Computed values

Task: estimate the DFT (r2SCAN) result for C on O's site next to C on O's site in HfZrO4 (Pc) (polar orthorhombic phase, Hf and Zr in alternate (001) planes, charge -2, at a 4-fold site of O and a 3-fold site of O, C1 symmetry, local vibrational mode: the highest of 2, mainly a stretch of C-C) (remark: its lab check passed, but had no case like this).
Answer: Δω_harm (¹²C→¹³C at both defect C atoms) -38.9 cm^-1